{"formula": "YAg2AsSe4", "sg": "P2/m, No. 10", "xc": "DFT (r2SCAN)", "energy of formation [eV per atom]": -0.71}
{"formula": "Ba2NdPaAs4", "sg": "P2/m, No. 10", "xc": "r2SCAN+rVV10", "energy of formation [eV per atom]": -1.48}